First-principles data

BiRhF6 (R-3)
functional: MS-PBEl
mean atomic volume: 16 A^3/atom

C6H7N3OS (P21/c), at 2 GPa
functional: HSE06+D3
computed minimum direct energy gap: 3.254 eV